alpha-Al2O3 (R-3c), Si on Al's site next to Si on Al's site, charge -2, C3 symmetry, local vibrational mode: the highest of 2, 2-fold degenerate by PBEsol at r²SCAN's lattice (remark: its lab check passed, but had no case like this) → harm. freq. 954 cm-1
amorphous In-Ga-Zn oxide (In:Ga:Zn = 3:1:1), O atom (bonded to 4 In; 3.12 Å from the defect) at interstitial H (charge -1; as a hydroxyl; nearest metals Ga at 2.4 Å, In at 2.5 Å, In at 2.6 Å, Ga at 2.9 Å and In at 3.1 Å) by r2SCAN meta-GGA (remark: such values missed their lab check; a learned potential made the glass; it may ionize in a larger cell; metals trap two of the electrons, and in HSE06 such forms are almost never as stable as charge +1; includes a lasting rearrangement of the glass; the sign means little, as η is near 1) → nuclear quadrupole coupling constant C_Q of ¹⁷O -1.25 MHz, EFG asymmetry parameter η 0.94
Si2N2O, knocked-on nitrogen atom, sinoite-type, a > b > c, coordinated by 3 Si, 200-atom cell, T = 0 K, initial velocity along [0.24 -0.08 -1], 35° from a bond vector toward a neighbor, aimed to miss the Si atom 1.4 Å ahead by 1.0 Å, one run at a recoil energy of 20.6 eV by r²SCAN molecular dynamics → E_kin of the PKA at 292.48 fs 0.02 eV
cubic ordered Ga0.875Al0.125As (F-43m, #216), rhodium substitutional on gallium, ordered compound, not a random alloy, Wyckoff site 4a, 4 × As at d_avg = 2.46 Å by r²SCAN with HSE06 band edges (remark: spin-orbit coupling matters here, and is left out; less sure for a partly filled d or f shell; a charge may not be stable) → double donor level (2+/+) above Ev 0.05 eV, double donor level (2+/+) below Ec 1.44 eV, double acceptor level (-/2-) above Ev 1.41 eV, double acceptor level (-/2-) below Ec 0.07 eV
amorphous phase of In-Ga-Zn-O with 5:1:6 cation stoichiometry, O atom (bonded to 4 In; 2.81 Å from the defect) at an O vacancy with one H 3.7 Å away (charge -1; as H on metal; the missing O was bonded to 2 In and 2 Zn; the metals nearest to the vacant site are Zn at 1.8 Å, In at 2.0 Å, Zn at 2.3 Å, In at 2.7 Å and In at 3.4 Å) by r2SCAN meta-GGA (remark: not checked against measurements; a learned potential made the glass; it may ionize in a larger cell; metals trap two of the electrons, and in HSE06 such forms are almost never as stable as charge +1; without the cell's charged background, about 0.2 eV higher per unit of positive charge; with the core hole its sign may differ) → initial-state O 1s core-level binding energy shift relative to the O average in the defect-free film -0.23 eV, initial-state O 1s core-level shift (CLS) from the same atom's binding energy in the pristine structure -0.20 eV
amorphous phase of In-Ga-Zn-O with 2:1:3 cation stoichiometry, O atom (bonded to 3 In and 1 Zn; 2.61 Å from the defect) at an O vacancy holding one H (charge +1; as H on metal; the missing O was bonded to 3 In and 1 Zn; nearest metals In at 2.0 Å, In at 2.1 Å, Zn at 2.5 Å, In at 2.6 Å and Zn at 3.2 Å) by HSE06 on r²SCAN geometries (remark: such values missed their lab check; a learned potential made the glass) → nuclear quadrupole coupling constant C_Q of ¹⁷O -3.33 MHz
wurtzite ZnO, defect pair of a silver substitutional on zinc and a vacant oxygen site, charge +2, spin 1/2, about Cs symmetry, nucleus: O with 4 Zn at 1.90 to 2.08 Å, 3.02 Å from the atom with the most spin by r²SCAN on HSE06 geometries → ¹⁷O CQ -0.84 MHz, spin-up minus spin-down electron count in the atom's Voronoi cell 0.015 electrons
SiH2FN(CH3)2 + HF → SiHF2N(CH3)2 + H2 (gas-phase protonolysis) by transition-state theory with Eckart tunneling on ωB97M-V//ωB97X-D3(BJ) (remark: this method missed its lab check on rates) → log10 rate constant (cm3 molecule-1 s-1, 100 °C, high-P limit) -27.1, log10 rate constant (cm3 molecule-1 s-1, 200 °C, high-P limit) -24.2, log10 rate constant (cm3 molecule-1 s-1, 300 °C, high-P limit) -22.2, log10 rate constant (cm3 molecule-1 s-1, 400 °C, high-P limit) -20.9
the gas-phase protolysis MoO2(acac)2 + N2H4 → MoO2(NH2NH)(acac) + Hacac, Hacac: acetylacetone (enol), acac: acetylacetonate by ωB97M-V//ωB97X-D3(BJ) → Eckart tunneling correction factor for the highest transition state at 100 °C 1, Eckart tunneling correction factor for the highest transition state at 200 °C 1, Eckart tunneling correction factor for the highest transition state at 300 °C 1, Eckart tunneling correction factor for the highest transition state at 400 °C 1
hexagonal La2O3 (P-3m1), C on O's site, net spin 1 μB at charge +1 and 2 μB at charge 0, in a metastable form at charge 0 by DD-r²SCAN + one-dimensional multiphonon theory with HSE06 coupling (remark: one charge is never the lowest (negative U); from an extrapolated curve; near or past the s-wave limit, so it only shows fast capture; such values missed their lab check badly, and real capture can be far faster) → electron capture cross section by direct multiphonon emission at 300 K for the defect in charge state +1 1e-13 cm²
amorphous phase of In-Ga-Zn-O with 2:3:1 cation stoichiometry, Ga atom (bonded to 4 O; 3.69 Å from the defect) at an O vacancy holding one H (charge -1; as H on metal; the missing O was bonded to 1 In, 2 Ga and 1 Zn; nearest metals Zn at 1.6 Å, Ga at 2.0 Å, Ga at 2.1 Å, In at 2.5 Å and Ga at 2.9 Å) by HSE06 on r²SCAN geometries (remark: such values missed their lab check; a learned potential made the glass; it may ionize in a larger cell; metals trap two of the electrons, and in HSE06 such forms are almost never as stable as charge +1) → NQCC C_Q for Ga-71 -18.1 MHz
zero-bias junction of w-Al0.67Sc0.33N(0001) with Ti-terminated TiN(111) on both sides, 8 cation planes thick, ordered alloy with zigzag chains of the rarer cation, rock-salt TiN strained to fit the film, single domain, with Y in place of all the outermost cations at its top interface, polarized toward the top interface by LDA on r²SCAN+rVV10 geometries (remark: not checked against measurements; the electrode is strained by up to 5.6%; an interface reacted) → normal component of the electric field within the film (negative if directed against the polarisation) 1.3 MV/cm
bimolecular oxidative-addition reaction between IrH(CO)3(g) and CH3CH2I(g) producing IrH(C2H5)I(CO)3(g) by ωB97M-V//ωB97X-D3(BJ) (remark: this method missed its lab check on transition metals' reaction enthalpies) → ΔrH(298 K) -118.9 kJ mol⁻¹, reaction free energy ΔG at 100 °C and 1 bar -49.4 kJ mol⁻¹, reaction free energy ΔG at 200 °C and 1 bar -29.8 kJ mol⁻¹, reaction free energy ΔG at 300 °C and 1 bar -10.2 kJ mol⁻¹, reaction free energy ΔG at 400 °C and 1 bar 9.4 kJ mol⁻¹
bilayer of α-In2Se3-type Ga2Te3 (fourfold side up) on α-In2Se3-type Ga2Te3 (fourfold side down) sliding from AbBcA BcAaB to AbBcA CaBbC stacking, site letters run upward through the stack, cations lowercase and anions uppercase by rev-vdW-DF2 (remark: not checked against measurements; a layer's own planes slip at some shifts, so it may keep its form only by symmetry) → lattice constant set equal to that of the freestanding monolayer 4.119 Å
gaseous InCl2(OEt), name: dichloro(ethoxo)indium by binary-encounter-Bethe (BEB) theory on G0W0 levels//ωB97X-D3(BJ) (remark: not checked against measurements) → electron energy at the peak of the ionisation cross section 76 eV
rutile (TiO2), cobalt substitutional on titanium, atoms exchanged with reservoirs of the pure elements by HSE06 hybrid DFT (remark: a hybrid suits this metal reservoir poorly; not checked against measurements) → ΔHf (EF = E_VBM + Eg/2) 6.08 eV, thermodynamically stable charge state at EF = E_VBM + Eg/2 -2 e, E_f(q = +1, EF = E_VBM) 7.35 eV, E_f(q = 0, EF = E_VBM) 7.62 eV, E_f(q = -2, EF = E_VBM) 9.50 eV
non-crystalline InGaZnO4 carrying 6.9 OH per nm² of surface, surface In atom (bonded to 5 O, and to O of the adsorbate; 1.2 Å below the adsorbate-free surface's top heavy atom) beside the adsorbed product of the step O-Sn(OMe)3* + H2O → O-Sn(OH)(OMe)2* + MeOH (earlier: Sn(OMe)4 monomer binds at O-H and loses OMe as MeOH), adsorbed at an areal density of 0.86/nm² by HSE06 ΔSCF on r²SCAN+rVV10 geometries (remark: its lab check passed, but had no case like this; one small patch, and a learned potential made the glass; the surface is metastable, as it has a lower form; the product may have lower forms) → In 3d5/2 core-level shift with respect to the substrate line 0.55 eV
the aqueous cleavage of the Si-O bond of SiF-O at a corner of the cube Si8O12, whose other corners bear H (a cluster model of SiO2) by HF, 3 further explicit waters, etchant at 1 mol/L, associative path by ωB97M-V/SMD//B3LYP-D4 (remark: this method missed its lab check) → effective activation Gibbs energy at 25 °C (maximum rise above the lowest preceding minimum, reactants included) 64.3 kJ mol⁻¹, decadic logarithm of the Eyring–Polanyi rate per bond in s⁻¹ at 25 °C with etchant at 1 mol dm⁻³ 1.5, log_10 of the per-bond second-order Eyring rate constant (M⁻¹ s⁻¹) at 25 °C in the dilute limit 1.5
aqueous-phase deprotonation step [Ag(C2HO4)(H2O)2] → [Ag(C2O4)(H2O)2]⁻ + H⁺, ligand, in any protonation state: oxalate by ωB97M-V/C-PCM//B3LYP-D4 with no outer waters and a literature proton hydration energy (remark: the same calculation in ωB97M-V/SMD missed its lab check) → acid ionization constant (pK_a) at 25 °C 6.0
α-cristobalite SiO2(101) slab with single (Q3) silanols at a coverage of 4.9 nm⁻², N atom (in a molecule with no bond to the surface; bonded to 3 C and Al) of intact adsorbed AlH3(NMe3), adsorbed at an areal density of 0.61/nm² by PBEsol ΔSCF on r²SCAN+rVV10 geometries (remark: its lab check passed, but had no case like this) → N 1s core-level binding energy (CLBE, from the surface's pre-adsorption vacuum level, aligned to one measured peak) 406.86 eV
cubic diamond (C), defect pair of a substitutional aluminum dopant and a substitutional sulfur dopant, charge 0, spin 1/2, about Cs symmetry, nucleus: S with 3 C at 1.71 to 1.72 Å and 1 Al at 2.01 Å, part of the defect and with the most spin by r²SCAN on HSE06 geometries → ³³S quadrupolar coupling constant CQ 33.4 MHz, spin-up minus spin-down electron count in the atom's Voronoi cell 0.312 electrons
aqueous HF2⁻ cleavage of the Si-Sb bond of the Si(OH)3-SbH2 cluster, a model of antimony-doped silicon, plus 3 explicit H2O, etchant conc. 1 M, proceeding associatively by ωB97M-V/C-PCM//B3LYP-D4 (remark: this method missed its lab check) → effective activation Gibbs energy at 25 °C (maximum rise above the lowest preceding minimum, reactants included) 51.0 kJ mol⁻¹, decadic logarithm of the Eyring–Polanyi rate per bond in s⁻¹ at 25 °C with etchant at 1 mol dm⁻³ 3.9
amorphous indium zinc oxide with an atomic In:Zn ratio of 1:5, O atom (bonded to 1 In and 3 Zn; 3.62 Å from the defect) at interstitial H (charge -1; as a hydroxyl; nearest metals Zn at 2.4 Å, Zn at 2.6 Å, Zn at 2.7 Å, Zn at 2.9 Å and Zn at 3.0 Å) by r2SCAN meta-GGA (remark: such values missed their lab check; a learned potential made the glass; it may ionize in a larger cell; metals trap two of the electrons, and in HSE06 such forms are almost never as stable as charge +1) → nuclear quadrupole coupling constant C_Q of ¹⁷O 3.28 MHz, EFG asymmetry parameter η 0.51
W on the Ru site at the Σ3 (111)[1-10] symmetric tilt grain boundary of CsCl-type RuAl, areal solute density 6.49 atoms/nm² by LAK + Landauer transport (remark: the same calculation in r2SCAN missed its lab check on pure metals' clean boundaries; may not be converged) → excess specific resistance relative to the clean boundary 1.67 fΩ m², areal resistance 3.20 fΩ m², average reflection probability R 81.6 %, area-normalised Landauer conductance, G/A 0.2554 ×10¹⁵ S/m²